DFT results

WZ AlAs, (10-10) surface plane, 3.5 Å thick layer / PBE+D3(BJ) / ionization energy 5.52 eV; vs experimental value: AlAs (F-43m): ionisation energy = 6 eV
TiGeO4 [Imm2], (100) surface, 5.6 Å film / GGA-PBEsol / ionization energy 7.97 eV
orthorhombic OSn [Pmn21], nanosheet, thickness of 2 layers / rev-vdW-DF2 / ionization energy 5.38 eV; vs experimental value: OSn (P4/nmm): ionisation energy = 4.65 eV (film, p-type, measured in air, photoelectron spectroscopy in air)
β-Ga2O3 [C2/m], (100) surface, 17.9 Å film / DFT-LDA / ionization energy 7.38 eV
β-Ge3N4 [P63/m], (0001) surface plane, 4.7 Å thick layer / HSE06+D3(BJ) / ionization energy 6.82 eV
zinc-blende Si0.5Ge0.5, (110) surface plane, hydrogen-terminated film, 4.0 Å thick / GGA-PBE / ionization energy 5.02 eV
monoclinic GeN2OSi [P21], (100) surface plane, 9.6 Å thick layer / PW91 / ionization energy 6.81 eV
Cs2GeCl6 [Fm-3m], (111) surface, 11.8 Å film / HSE / ionization energy 7.54 eV
rhombohedral ordered AlAs0.5Sb0.5 [R3m], (11-20) surface plane, 10.5 Å thick layer / SCAN / ionization energy 5.18 eV
trigonal N2SiZn [P3m1], (11-20) surface plane, 6.1 Å thick layer / GGA-PBEsol / ionization energy 5.44 eV
SSeSn, nanosheet / GGA-PBE (remark: doubtful) / ionization energy 6.33 eV
In2GaAlN4 [Cm], (010) surface, 8.4 Å film / GGA-PBE / ionization energy 5.34 eV